Computed values

formula; case; functional; remark; Ru 3d5/2 core-level binding energy (CLBE, Fermi-level reference, aligned to one measured peak) [eV]; binding energy offset of the ruthenium 3d5/2 photoemission peak from the substrate's own peak [eV]
bare Ru(0001); "surface Ru atom (bonded to 9 Ru, and to 2 C and Ru of the adsorbate; level with the adsorbate-free surface's top heavy atom) beside reacted tricarbonyl(1,3-cyclohexadiene)ruthenium (split into C8H8O2Ru (on Ru) and CO (on Ru)), coverage 0.99 per nm²"; RPBE ΔSCF on r2SCAN+rVV10 geometries; "its lab check passed, but had no case like this; other products may be lower"; 279.84; -0.16